Calculated properties

Crystal  Symmetry  Case  Theory  Distance between the Al-N neighbours that the load stretches most (at 0% tensile strain) [Å]  Distance between the Al-N neighbours that the load stretches most (at 1% tensile strain) [Å]  Distance between the Al-N neighbours that the load stretches most (at 2.5% tensile strain) [Å]  Distance between the Al-N neighbours that the load stretches most (at 5% tensile strain) [Å]  Distance between the Al-N neighbours that the load stretches most (at 7.5% tensile strain) [Å]  Distance between the Al-N neighbours that the load stretches most (at 10% tensile strain) [Å]
aluminium nitride  P6₃mc  ordered alloy formed by replacing 1 out of every 6 Al atoms with Y, wurtzite structure, neutral Al5YN6 cell of symmetry P31m, in tension along [0001], other stresses relaxed  r²SCAN  1.907  1.917  1.934  1.969  2.012  2.068